Calculated properties

KFeTc₂O₈ (space group C2/m) by r2SCAN+U => states at the Fermi level 0.29 per eV per atom
Fe2Sn13 (space group P-1) by r²SCAN => states at the Fermi level 0.44 per eV per atom
Mo₁₂Ga₂AlSi (space group Pmmm) by r²SCAN => states at the Fermi level 0.47 per eV per atom
Ca₃MgAu₂ (space group Immm) by r²SCAN => states at the Fermi level 0.56 per eV per atom
ScPd2Ga (space group Fm-3m) by r²SCAN => states at the Fermi level 0.47 per eV per atom
Pd₂O₂F₃ (space group C2/c) by r²SCAN => states at the Fermi level 0.19 per eV per atom
Y2NS (space group R-3m) by r²SCAN => states at the Fermi level 0.31 per eV per atom
Mg₄Pt₂AlGe (space group P-6m2) by r²SCAN => states at the Fermi level 0.15 per eV per atom